monoclinic TiCu3O4 (P2/m), neutral O vacancy (VO) (3-fold site), vs. pure elements, 32 atoms/cell by r²SCAN+D3(BJ) (remark: doubtful: it includes the strain energy of another functional's geometry) => ΔE_f 4.72 eV
orthorhombic CdSn7O8 (Pmm2), neutral H at an interstitial site (H_i), vs. pure elements, 32 atoms/cell by r2SCAN (remark: doubtful: it includes the strain energy of another functional's geometry) => ΔE_f 0.05 eV